First-principles data

- rock salt zinc oxide, +0.5% axial strain in the [001] direction: TPSS E(ε) − E(0) 0.049 meV/atom, uniaxial stress σ (positive in tension) 0.807 GPa
- BaPdBiO6 (P312): TM computed energy band gap 0.00 eV